DFT results

CaAg2F6 (P-1) by r2SCAN+rVV10 shifted to the HSE06 gap => refractive index at long wavelengths 1.78, electronic permittivity 3.19, refractive index at 589 nm 1.89, birefringence at long wavelengths 0.428, birefringence at 589 nm 0.591, Abbe number 6.0
SrRhIrO6 (P312) by r2SCAN shifted to the HSE06 gap => refractive index at long wavelengths 3.61, electronic permittivity 13.9, refractive index at 589 nm 2.17, birefringence at long wavelengths 2.242, birefringence at 589 nm 1.089, onset of direct absorption at 1 per μm 1.02 eV
Sm5Ir2O12 (C2/m) by r2SCAN shifted to the HSE06 gap => refractive index at long wavelengths 2.54, electronic permittivity 6.60, refractive index at 589 nm 1.58, birefringence at long wavelengths 0.937, birefringence at 589 nm 1.885, onset of direct absorption at 1 per μm 0.95 eV
CaCoO(AsO4) (P2_12_12_1) by r2SCAN+U shifted to the HSE06 gap => refractive index at long wavelengths 1.96, electronic permittivity 3.86, refractive index at 589 nm 2.05, birefringence at long wavelengths 0.293, birefringence at 589 nm 0.415, Abbe number 11
BaBiF6 (P4_2/mcm) by r2SCAN shifted to the HSE06 gap => refractive index at long wavelengths 1.78, electronic permittivity 3.20, refractive index at 589 nm 1.34, birefringence at long wavelengths 0.260, birefringence at 589 nm 0.410, onset of direct absorption at 1 per μm 1.53 eV
Ce2H2BrCl3 (P3m1) by r2SCAN+rVV10 shifted to the HSE06 gap => refractive index at long wavelengths 1.83, electronic permittivity 3.34, refractive index at 589 nm 1.85, birefringence at long wavelengths 0.119, birefringence at 589 nm 0.132, Abbe number 44
Tl2NpW3O12 (R-3m) by r2SCAN shifted to the HSE06 gap => refractive index at long wavelengths 2.22, electronic permittivity 4.92, refractive index at 589 nm 2.34, birefringence at long wavelengths 0.091, birefringence at 589 nm 0.141, onset of direct absorption at 1 per μm 2.59 eV
RbUBr4 (C2/c) by r2SCAN+U shifted to the HSE06 gap => refractive index at long wavelengths 2.87
Fe(O2)F2 (P-1) by r2SCAN+U+rVV10 shifted to the HSE06 gap => refractive index at long wavelengths 1.51, electronic permittivity 2.30, refractive index at 589 nm 1.54, birefringence at long wavelengths 0.181, birefringence at 589 nm 0.217, Abbe number 15
Ba2CoSbO6 (C2/m) by r2SCAN+U shifted to the HSE06 gap => refractive index at long wavelengths 2.07, electronic permittivity 4.29, refractive index at 589 nm 2.16, birefringence at long wavelengths 0.138, birefringence at 589 nm 0.198, onset of direct absorption at 1 per μm 2.75 eV
Rb2TcS3 (C2/m) by r2SCAN+rVV10 shifted to the HSE06 gap => refractive index at long wavelengths 2.55, electronic permittivity 6.62, refractive index at 589 nm 2.40, birefringence at long wavelengths 0.831, birefringence at 589 nm 0.708, onset of direct absorption at 1 per μm 1.01 eV
AgMo(SO4)2 (C2/m) by r2SCAN+U shifted to the HSE06 gap => refractive index at long wavelengths 1.79, electronic permittivity 3.20, refractive index at 589 nm 1.82, birefringence at long wavelengths 0.028, birefringence at 589 nm 0.033, Abbe number 33